Calculated properties

Q: What does ωB97M-V//ωB97X-D3(BJ) give for the reaction RuO3F(g) + e⁻ → RuO3(g) + F⁻(g) (remark: not checked against measurements)?
A: The thermodynamic threshold energy at 0 K is -0.48 eV.

Q: What does RPA@PBEsol//r²SCAN+rVV10 give for AlCl3 on a-Si3N4 with 4.3 NH2 and 4.3 NH per nm² (intact molecule, surface coverage 0.86 nm^-2) (remark: not checked against measurements; one small patch, and a learned potential made the glass; counts from the monomer, though the vapour can be largely dimers; the surface is metastable, as it has a lower form)?
A: The adsorption energy, negative when adsorption is favourable is -2.32 eV.

Task: estimate the ωB97M-V//ωB97X-D3(BJ) result for the unimolecular decomposition RuI3⁻ → I⁻ + RuI2 in vacuum (remark: not checked against measurements).
Answer: dissociation energy D_0 2.41 eV

Task: estimate the a collision-limit estimate on r²SCAN-D4//PBE0-D3(BJ) result for the gas-phase reaction Ru(CO)4(CNMe) → Ru(CO)3(CNMe) + CO (CNMe: methyl isocyanide) (remark: not checked against measurements).
Answer: common logarithm of an upper bound on the high-pressure-limit rate constant in s⁻¹ at 200 °C 2.5, common logarithm of an upper bound on the high-pressure-limit rate constant in s⁻¹ at 300 °C 5.3 and common logarithm of an upper bound on the high-pressure-limit rate constant in s⁻¹ at 400 °C 7.2

Task: estimate the detailed balance with unit sticking on optB88-vdW//rev-vdW-DF2 result for the MoOCl3 adsorbate on the Si termination of hexagonal MoSi2(10-11) (remark: the same calculation in rev-vdW-DF2 missed its lab check on binding energies; some starts fell apart, so it may be short-lived).
Answer: log10 of the rate constant for desorption in s⁻¹ at 200 °C -13.5, log10 of the rate constant for desorption in s⁻¹ at 300 °C -7.8 and log10 of the rate constant for desorption in s⁻¹ at 400 °C -3.9

Q: What does a collision-limit estimate on r²SCAN-D4//PBE0-D3(BJ) give for the gas-phase reaction MoO2 → MoO + O (remark: not checked against measurements)?
A: The common logarithm of an upper bound on the high-pressure-limit rate constant in s⁻¹ at 200 °C is -54.2, the common logarithm of an upper bound on the high-pressure-limit rate constant in s⁻¹ at 300 °C is -41.8 and the common logarithm of an upper bound on the high-pressure-limit rate constant in s⁻¹ at 400 °C is -33.1.

Q: What does binary-encounter-Bethe (BEB) theory on Hartree-Fock orbitals with an ωB97M-V threshold give for gaseous Zn(NEt2) (name: (diethylamido)zinc) (remark: not checked against measurements)?
A: The total electron-impact ionization cross section at 50 eV is 15.0 Å², the total electron-impact ionization cross section at 70 eV is 16.0 Å², the total electron-impact ionization cross section at 100 eV is 15.6 Å², the total electron-impact ionization cross section at 200 eV is 12.7 Å², the total electron-impact ionization cross section at 500 eV is 7.73 Å² and the total electron-impact ionization cross section at 1000 eV is 4.81 Å².

Q: What does HSE06-D3//r²SCAN+rVV10 give for SiH4 adsorbate on a bare α-Al2O3(0001) slab (intact molecule, surface coverage 0.73 nm^-2) (remark: not checked against measurements; at best metastable, as a reacted form is lower in r2SCAN+rVV10)?
A: The adsorption energy, negative when adsorption is favourable is -0.64 eV.

Task: estimate the LAK on r²SCAN geometries result for an O atom (bonded to 3 In at 2.08 to 2.30 Å) in In2O3 (amorphous) (non-defective cell, melt-quench realization 3) (remark: such values missed their lab check; a learned potential made the glass; the sign means little, as η is near 1).
Answer: C_Q(¹⁷O) 5.41 MHz

Task: estimate the harmonic transition-state theory on r²SCAN+rVV10//rev-vdW-DF2 result for MoO2I2* + B* → MoO2I* + BI* on Mo(321) (remark: the same calculation in rev-vdW-DF2 missed its lab check on barriers; only an estimate, as no saddle converged).
Answer: log10 of the forward reaction rate per site in s⁻¹ at unit coverages and 200 °C -2.6, log10 of the forward reaction rate per site in s⁻¹ at unit coverages and 300 °C 0.2 and log10 of the forward reaction rate per site in s⁻¹ at unit coverages and 400 °C 2.2

Q: What does DFT (LDA) give for Janus WSSe (S-W-Se from bottom to top) on monolayer WSe2 with AbA BaB stacking (stacking written from the bottom layer up, anion sites capitalized, lattice mismatch fully accommodated by strain) (remark: not checked against measurements)?
A: The valence band maximum with respect to the top-surface vacuum level is -4.684 eV and the E_CBM w.r.t. the vacuum above the top surface is -3.627 eV.

Task: estimate the r²SCAN on r²SCAN+rVV10 geometries result for an Mg_Al–V_N pair at the 180° domain wall lying in the (10-10) plane of wurtzite AlN (IDB* (zigzag) domain wall, total defect charge q = +2, defect at x, y, z = (0.333, 0.667, 0) and (0.333, 0.667, -0.5) in the non-polar parent phase cell, one per 93 Å² of wall area, no bowing or kinks during wall motion) (remark: not checked against measurements).
Answer: pristine-wall migration barrier for the same area of wall 3.110 eV

Task: estimate the r²SCAN with semicore states result for an In atom (bonded to 5 O at 2.05 to 2.20 Å) in amorphous InGaO_x (In/Ga = 1/2) (non-defective cell, melt-quench realization 2) (remark: such values missed their lab check, which had only other elements; a learned potential made the glass).
Answer: ¹¹⁵In NMR quadrupolar coupling parameter C_Q -264 MHz

Task: estimate the transition-state theory on r²SCAN+rVV10 result for the reaction [C5H14NSi]* + AlCl3 → Cl* + [C5H14NSi]AlCl2* at a full inhibitor layer of (dimethylamino)trimethylsilane (bound by SiMe3(NMe2) → SiC5H14N* + ½ H2; 2.0 per nm²) on bare tungsten(110) (cell footprint 1.48 nm², gas pressure set to 10 Pa) (remark: not checked against measurements; a higher saddle may lie on the way; from a constrained structure, not a true saddle; other bonds change too; with estimated vibrations).
Answer: log₁₀ of the net reaction rate per surface site (s⁻¹) at 150 °C, side reactions ignored -7.0, log₁₀ of the net reaction rate per surface site (s⁻¹) at 250 °C, side reactions ignored -3.4 and log₁₀ of the net reaction rate per surface site (s⁻¹) at 350 °C, side reactions ignored -2.4

Task: estimate the PBE0-D3(BJ)//ωB97X-D3(BJ) result for gaseous HfCl(NH2) (name: amidochlorohafnium) (remark: not checked against measurements).
Answer: vertical detachment energy of the anion 0.88 eV

Q: What does ωB97M-V/SMD//B3LYP-D4 give for the aqueous cleavage of the Si-O bond of Si(OH)-O at a corner of the cage Si4O6, whose other corners bear H (a cluster model of SiO2) by F⁻ (extra explicit waters: 3, etchant: 1 M, mechanism: associative) (remark: this method missed its lab check)?
A: The reactant-complex free energy at 25 °C, referenced to the free reactants is 12.9 kJ mol⁻¹, the Gibbs free energy change at 25 °C from the separated reactants to transition state 1 (Si-F bond-forming step) is 31.3 kJ mol⁻¹, the G_rel of the intermediate (adduct, 25 °C, separated reactants as reference) is -1.6 kJ mol⁻¹, the free energy of the second transition state (Si–O bond breaking) relative to the isolated reactants at 25 °C is 4.1 kJ mol⁻¹ and the ΔG of the product complex vs. separated reactants (25 °C) is -56.4 kJ mol⁻¹.